| crystal | symmetry | theory | remark | result |
|---|---|---|---|---|
| Ag1 Cl6 Ir1 Tl2 | #164 | M06-HF | - | computed E_g (direct) 9.436 eV |
| AuAlF6 | R-3 | HSE06 | doubtful: a missing or small moment may come from starting with too little spin, or none | minimum optical phonon frequency ω_min at the Γ point (imaginary modes negative) -2784 cm⁻¹ |